{"compound": "MgPt5Ga", "space_group": "P4/mmm, No. 123", "system": "substitutional In impurity at the Ga site, 1 in 4", "method": "r2SCAN+SOC", "DOS within ~0.4 eV of EF [states/eV per atom]": 0.726}
{"compound": "NiRhF6", "space_group": "R-3, No. 148", "method": "HSE12s", "net magnetization [Bohr magnetons per atom]": 0.38}
{"compound": "CaPt2 (10-10)", "space_group": "P6_3/mmc, No. 194", "system": "9.3 Å film", "method": "r2SCAN meta-GGA", "mean nearest-neighbor separation [Å]": 2.782, "z_max − z_min of the slab's atomic positions [Å]": 7.821, "closest atom–atom distance [Å]": 2.581}
{"compound": "Hf2Zr2VN5", "space_group": "R-3m, No. 166", "system": "substitutional B impurity at the N site (next to 3 Hf and 3 Zr), 1 in 20", "method": "DFT (PBEsol)", "remark": "doubtful: the cells may differ in a second way, such as a distortion that only some of them made, so their differences needn't come from the stated change", "ΔE_sub [eV]": 2.43}